Formula; Symmetry; System; Method; Result
PtRuW2; Pmm2, no. 25; -; WC; calculated band-gap energy 0.00 eV
Al6NbTa; C2/m, no. 12; +3.6% biaxial strain in the (001) plane; r²SCAN; electronic density of states near the Fermi level (within about 0.4 eV) 0.165 states/eV per atom
AlCr2CuSe6; R3, no. 146; -; MACE-MPA-0 (machine-learned potential); C44 9.99 GPa
Al3GaN6Sc2; Cm, no. 8; +2% uniaxial strain along [001]; GGA-PBEsol; average volume per atom 11.9 Å³/atom